{"compound": "Pt14RhW", "space_group": "P4/mmm, tetragonal", "system": "V_Pt× defect (site 4 of 5), 32-site supercell", "method": "r2SCAN+SOC", "D(E) averaged from about 0.4 eV below to about 0.4 eV above EF [states/eV per atom]": 1.054}
{"compound": "MoS8Ta2Zr", "space_group": "Pmm2, orthorhombic", "method": "r2SCAN-L", "D(E) averaged from about 0.4 eV below to about 0.4 eV above EF [states/eV per atom]": 0.496, "highest spin moment of any atom [μ_B]": 0.006}
{"compound": "Ca3GaMg2", "space_group": "C2/m, monoclinic", "system": "Cd_Ga defect, 1 out of 6", "method": "DFT-PBEsol", "D(E) averaged from about 0.4 eV below to about 0.4 eV above EF [states/eV per atom]": 0.713}
{"compound": "Ni8In2P", "space_group": "P4/mmm", "system": "As substituting for P, 1 in 4", "method": "r2SCAN+rVV10+SOC", "D(E) averaged from about 0.4 eV below to about 0.4 eV above EF [states/eV per atom]": 0.788}
{"compound": "In2Mg3Pd4", "space_group": "P-3m1, trigonal", "method": "DFT-HSE06", "D(E) averaged from about 0.4 eV below to about 0.4 eV above EF [states/eV per atom]": 0.312}
{"compound": "LaSSeY", "space_group": "R3m, rhombohedral", "system": "V_Se× defect, 28-site supercell", "method": "MS-PBEl", "D(E) averaged from about 0.4 eV below to about 0.4 eV above EF [states/eV per atom]": 0.475}
{"compound": "NbNiP2", "space_group": "P6_3/mmc, hexagonal", "method": "DFT (LDA)", "D(E) averaged from about 0.4 eV below to about 0.4 eV above EF [states/eV per atom]": 0.389}
{"compound": "AsIr4La2P3", "space_group": "P-4m2, tetragonal", "system": "Ga_As defect, 1 out of 4", "method": "r2SCAN+SOC", "D(E) averaged from about 0.4 eV below to about 0.4 eV above EF [states/eV per atom]": 0.458}
{"compound": "HfNb2Si2C5", "space_group": "Cm", "system": "Y substituting for Nb (site 1 of 2), 1 in 6", "method": "DFT-PBEsol", "D(E) averaged from about 0.4 eV below to about 0.4 eV above EF [states/eV per atom]": 0.330}
{"compound": "LaZrCo10", "space_group": "Pmmm", "system": "neutral H interstitial, 24-atom cell", "method": "v2-sregTM", "D(E) averaged from about 0.4 eV below to about 0.4 eV above EF [states/eV per atom]": 1.086, "degree of spin polarisation around EF [%]": -66.35, "net spin magnetic moment per cell [μ_B]": 27.11, "highest spin moment of any atom [μ_B]": 1.609}
{"compound": "C6Nb4TaTi", "space_group": "P1, triclinic", "method": "DFT-PBEsol", "remark": "doubtful: it relaxed to a cell whose proportions differ from the given one's by over 8%", "D(E) averaged from about 0.4 eV below to about 0.4 eV above EF [states/eV per atom]": 0.335}
{"compound": "Hf3N5Ti2", "space_group": "I4/mmm, tetragonal", "system": "Pb_Hf defect (site 2 of 2), 1 out of 15", "method": "DFT-HSE06", "D(E) averaged from about 0.4 eV below to about 0.4 eV above EF [states/eV per atom]": 0.307}
{"compound": "Pt2Se3Te3Ti", "space_group": "P3m1, trigonal", "system": "P_Te defect (site 1 of 3), 1 out of 12", "method": "r2SCAN+D3(BJ)-ATM", "D(E) averaged from about 0.4 eV below to about 0.4 eV above EF [states/eV per atom]": 0.378, "degree of spin polarisation around EF [%]": 31.08, "net spin magnetic moment per cell [μ_B]": 1.325, "highest spin moment of any atom [μ_B]": 0.442}
{"compound": "Li3BaTa4O12", "space_group": "Im-3", "method": "r2SCAN+rVV10", "remark": "doubtful: the average over energy may be far from the value at the Fermi level itself, and can even change the other way", "D(E) averaged from about 0.4 eV below to about 0.4 eV above EF [states/eV per atom]": 0.139}
{"compound": "Sb2Se3Sn6Te", "space_group": "P-1, triclinic", "system": "S_Se defect (site 2 of 2), 1 out of 9", "method": "optB88-vdW", "remark": "doubtful: the cells may differ in a second way, such as a distortion that only some of them made, so their differences needn't come from the stated change", "D(E) averaged from about 0.4 eV below to about 0.4 eV above EF [states/eV per atom]": 0.412}
{"compound": "BiO2Y2", "space_group": "I4/mmm, tetragonal", "system": "Zr_Bi defect, 1 out of 5", "method": "DFT-PBEsol", "D(E) averaged from about 0.4 eV below to about 0.4 eV above EF [states/eV per atom]": 0.294}
{"compound": "C15 TaV2", "method": "r2SCAN+rVV10", "D(E) averaged from about 0.4 eV below to about 0.4 eV above EF [states/eV per atom]": 1.364}
{"compound": "alpha-Bi", "system": "Sn_Bi defect, 1 out of 32", "method": "rSCAN", "remark": "doubtful", "D(E) averaged from about 0.4 eV below to about 0.4 eV above EF [states/eV per atom]": 0.228}
{"compound": "AlGa3Pt2Sc2", "space_group": "Cm, monoclinic", "system": "V_Sc× defect (next to 3 Al, 7 Ga and 3 Pt), 32-site supercell", "method": "optB88-vdW", "D(E) averaged from about 0.4 eV below to about 0.4 eV above EF [states/eV per atom]": 0.482}
{"compound": "CGa2Ti6", "space_group": "P-62m, hexagonal", "system": "Ta_Ti defect (14-fold site), 1 out of 18", "method": "DFT-r2SCAN", "D(E) averaged from about 0.4 eV below to about 0.4 eV above EF [states/eV per atom]": 0.712}
{"compound": "Ag2Al", "space_group": "P-62m, hexagonal", "system": "Ag_Al× defect (site 2 of 2), 27-site supercell", "method": "DFT (LDA)", "remark": "doubtful", "D(E) averaged from about 0.4 eV below to about 0.4 eV above EF [states/eV per atom]": 0.198}
{"compound": "HfTiGe4", "space_group": "C2/m", "system": "Zr substituting for Ti, 1 in 6", "method": "DFT-HSE06", "D(E) averaged from about 0.4 eV below to about 0.4 eV above EF [states/eV per atom]": 0.394}
{"compound": "AuBBa2Pd6", "space_group": "R-3m, rhombohedral", "system": "V_B× defect, 40-site supercell", "method": "DFT-HSE06", "D(E) averaged from about 0.4 eV below to about 0.4 eV above EF [states/eV per atom]": 0.221}
{"compound": "NTi2Zn MAX phase", "system": "F_N defect, 1 out of 8", "method": "MS-PBEl", "D(E) averaged from about 0.4 eV below to about 0.4 eV above EF [states/eV per atom]": 0.509}